Calculated properties

B3LYP-D4/C-PCM predicts that the second intermediate in the aqueous cleavage of the B-N bond of B(OH)2-NHB(NH2)2 (a cluster model of boron nitride) by F⁻ (3 further explicit waters, etchant at 1 mol/L, associative path; at this point: adduct) has a B–N distance to the leaving group of 1.656 angstrom, a B–F distance to the incoming group of 1.438 angstrom and a bond angle between the newly attached and departing groups of 104 °.
ωB97X-D3(BJ) gives the transition state of the gas-phase ligand exchange Ru(Me-amd)2(CO)2 + BH3 → RuH(Me-amd)(CO)2 + BH2N(C(CH3)(NCH3))(CH3) (singlet path, step 2 of 2; Me-amd: N,N'-dimethylacetamidinate) a B–N separation for the bond created by the reaction of 1.53 angstrom and a Mayer bond order of the new B–N bond made by the reaction of 1.17.
PBE0-D3(BJ) predicts that gaseous B(NH2)3 has a central-atom-to-ligand B-N distance of 1.426 angstrom, a central B atomic charge from intrinsic atomic orbitals of 0.46 e and a net Bader charge on the B center of 2.28 e.
B3LYP-D4/C-PCM predicts that the second transition state in the aqueous cleavage of the B-N bond of B(OH)2-NHSiH3 (a cluster model of SiBN) by water (helped by H3PO4) (3 further explicit waters, etchant at 1 mol/L, associative path; at this point: H transfer) has a B–N distance to the leaving group of 1.607 angstrom and a magnitude of the imaginary vibrational frequency of 705 1/cm.
B3LYP-D4/C-PCM predicts that the second intermediate in the aqueous cleavage of the B-N bond of B(OH)2-NHB(NH2)2 (a cluster model of boron nitride) by acid hydrolysis with H3O⁺ (3 further explicit waters, etchant at 1 mol/L, associative path; at this point: adduct) has a B–N distance to the leaving group of 1.692 angstrom.